Crystal  Theory  Remark  Result
amorphous Hf74Y15Si11 oxide  r²SCAN+rVV10  a learned potential made the glass; this method failed its lab check; its conductivities tend to be low  Allen-Feldman thermal conductivity (100 K) 0.393 W/(m K); Allen-Feldman thermal conductivity (150 K) 0.541 W/(m K); Allen-Feldman thermal conductivity (200 K) 0.652 W/(m K); Allen-Feldman thermal conductivity (250 K) 0.732 W/(m K); Allen-Feldman thermal conductivity (400 K) 0.862 W/(m K); Allen-Feldman thermal conductivity (500 K) 0.902 W/(m K)
a-As21Ge21S58  r²SCAN+rVV10  a learned potential made the glass; this method failed its lab check; its conductivities tend to be low  Allen-Feldman thermal conductivity (100 K) 0.162 W/(m K); Allen-Feldman thermal conductivity (150 K) 0.180 W/(m K); Allen-Feldman thermal conductivity (200 K) 0.190 W/(m K); Allen-Feldman thermal conductivity (250 K) 0.196 W/(m K); Allen-Feldman thermal conductivity (400 K) 0.204 W/(m K); Allen-Feldman thermal conductivity (500 K) 0.206 W/(m K)
a-Se85Sn15  r²SCAN+rVV10  a learned potential made the glass; this method failed its lab check; its conductivities tend to be low  Allen-Feldman thermal conductivity (100 K) 0.119 W/(m K); Allen-Feldman thermal conductivity (150 K) 0.124 W/(m K); Allen-Feldman thermal conductivity (200 K) 0.126 W/(m K); Allen-Feldman thermal conductivity (250 K) 0.127 W/(m K); Allen-Feldman thermal conductivity (400 K) 0.129 W/(m K); Allen-Feldman thermal conductivity (500 K) 0.129 W/(m K)
a-In0.53Ga0.18Zn0.15Sn0.14O1.495  r²SCAN+rVV10  a learned potential made the glass; this method failed its lab check; its conductivities tend to be low  Allen-Feldman thermal conductivity (100 K) 0.456 W/(m K); Allen-Feldman thermal conductivity (150 K) 0.601 W/(m K); Allen-Feldman thermal conductivity (200 K) 0.700 W/(m K); Allen-Feldman thermal conductivity (250 K) 0.768 W/(m K); Allen-Feldman thermal conductivity (400 K) 0.872 W/(m K); Allen-Feldman thermal conductivity (500 K) 0.903 W/(m K)
a-Ge19S9Se72  r²SCAN+rVV10  a learned potential made the glass; this method failed its lab check; its conductivities tend to be low  Allen-Feldman thermal conductivity (600 K) 0.136 W/(m K)
a-Sn0.56Zn0.38Zr0.06O1.62  r²SCAN+rVV10  a learned potential made the glass; this method failed its lab check; its conductivities tend to be low  Allen-Feldman thermal conductivity (100 K) 0.456 W/(m K); Allen-Feldman thermal conductivity (150 K) 0.610 W/(m K); Allen-Feldman thermal conductivity (200 K) 0.716 W/(m K); Allen-Feldman thermal conductivity (250 K) 0.790 W/(m K); Allen-Feldman thermal conductivity (400 K) 0.905 W/(m K); Allen-Feldman thermal conductivity (500 K) 0.940 W/(m K)
a-Ge13Se50Te37  r²SCAN+rVV10  a learned potential made the glass; this method failed its lab check; its conductivities tend to be low  Allen-Feldman thermal conductivity (100 K) 0.122 W/(m K); Allen-Feldman thermal conductivity (150 K) 0.126 W/(m K); Allen-Feldman thermal conductivity (200 K) 0.128 W/(m K); Allen-Feldman thermal conductivity (250 K) 0.129 W/(m K); Allen-Feldman thermal conductivity (400 K) 0.130 W/(m K); Allen-Feldman thermal conductivity (500 K) 0.130 W/(m K)
a-Zn0.8Ge0.2O1.2  r²SCAN+rVV10  a learned potential made the glass; this method failed its lab check; its conductivities tend to be low  Allen-Feldman thermal conductivity (100 K) 0.445 W/(m K); Allen-Feldman thermal conductivity (150 K) 0.554 W/(m K); Allen-Feldman thermal conductivity (200 K) 0.623 W/(m K); Allen-Feldman thermal conductivity (250 K) 0.668 W/(m K); Allen-Feldman thermal conductivity (400 K) 0.737 W/(m K); Allen-Feldman thermal conductivity (500 K) 0.758 W/(m K)